Computed values

P on Ga's site in alpha-Ga2O3 (space group R-3c) (charge +2) was studied in r2SCAN meta-GGA, where its interatomic separation r(P-O) for the 3 O atoms closest to P equals 1.68 Å, its force constant k of the P–O stretch (3 nearest O atoms) equals 8.0 eV/Å², its 4th to 6th shortest P–O interatomic distance equals 1.84 Å and its k_stretch(P–O) for the 4th–6th nearest O equals -1.4 eV/Å². P on Hf's site in monoclinic HfO2 (space group P21/c) (charge -1, P relaxed off the site) was studied in HSE06 hybrid DFT, where its shortest P–O distance among the neighbors of P and of its initial site equals 1.63 Å, its P–O stretching force constant for the nearest O among the neighbors of P and of its initial site equals 17.1 eV/Å², its 2nd shortest P–O distance, counting neighbors of P and of its unrelaxed position equals 1.64 Å, its longitudinal force constant between P and the 2nd nearest of the O atoms neighboring it or its starting site equals 15.5 eV/Å², its 3rd shortest P–O distance, counting neighbors of P and of its unrelaxed position equals 1.68 Å and its radial force constant for the 3rd shortest P–O contact (counting O atoms neighbouring P or its unrelaxed site) equals 13.2 eV/Å².